Calculated properties

NaHf2N3 (P-3m1, #164) (+0.5% equibiaxial strain in (0001)) was studied in r2SCAN meta-GGA, where its volume per atom equals 13 Å³/atom.

Within MS1, KAgRbIrH6 (F-43m) is found to have a volume per atom of 14 Å³/atom.

Within r2SCAN meta-GGA, Cu2InBTe4 (I-4) is found to have a volume per atom of 26 Å³/atom.

Ti4N2PAs (P-6m2, #187) was studied in MACE-MPA-0 (machine-learned potential), where its volume per atom equals 13 Å³/atom.